PET-MAD-S 1.6 (machine-learned potential) gives trigonal MgCdZnO<sub>3</sub> (#156) (biaxial ε<sub>∥</sub> = -1.5%, (0001) plane) a volume of 12.9 A^3/atom.